We ran phonons alone in r2SCAN, at 300 K on titanium monosilicide (No. 63) and found that its r2SCAN electron mean free path at 300 K is 14.8 nm.

When YbGaSn (No. 194) is calculated with phonons alone in r2SCAN, at 300 K, the r2SCAN electron mean free path at 300 K is 17.5 nm.

When YbCuBi (No. 186) is calculated with phonons alone in r2SCAN, at 300 K, the r2SCAN electron mean free path at 300 K is 21.2 nm.

We ran phonons alone in r2SCAN, at 300 K on LiRhPdGe (No. 216) and found that its r2SCAN electron mean free path at 300 K is 18.9 nm.

When TiWRe2 (No. 225) is calculated with phonons alone in r2SCAN, at 300 K, the r2SCAN electron mean free path at 300 K is 25.1 nm.

We ran phonons alone in r2SCAN, at 300 K on RbIn4 (No. 139) and found that its r2SCAN electron mean free path at 300 K is 9.8 nm.

We ran phonons alone in r2SCAN, at 300 K on LaZn3Ga (I4mm) and found that its r2SCAN electron mean free path at 300 K is 8.8 nm.

When CaThB4C4 (P4/m) is calculated with phonons alone in r2SCAN, at 300 K, the r2SCAN electron mean free path at 300 K is 6.9 nm.

We ran phonons alone in r2SCAN, at 300 K on ThRh2B2C (No. 139) and found that its r2SCAN electron mean free path at 300 K is 15.1 nm.

When MgTi4C2S (P-6m2) is calculated with phonons alone in r2SCAN, at 300 K, the r2SCAN electron mean free path at 300 K is 10.8 nm.

When Rh2BeGe (No. 225) is calculated with phonons alone in r2SCAN, at 300 K, the r2SCAN electron mean free path at 300 K is 14.5 nm.

When Li3Pd2 (No. 166) is calculated with phonons alone in r2SCAN, at 300 K, the r2SCAN electron mean free path at 300 K is 20.6 nm.

We ran phonons alone in r2SCAN, at 300 K on RbCu2Si (No. 166) and found that its r2SCAN electron mean free path at 300 K is 7.1 nm.

When TiBeSi (No. 194) is calculated with phonons alone in r2SCAN, at 300 K, the r2SCAN electron mean free path at 300 K is 16.5 nm.

When B2 ScCu (No. 221) is calculated with phonons alone in r2SCAN, at 300 K, the r2SCAN electron mean free path at 300 K is 4.2 nm.

When BaCd (Pm-3m) is calculated with phonons alone in r2SCAN, at 300 K, the r2SCAN electron mean free path at 300 K is 6.3 nm.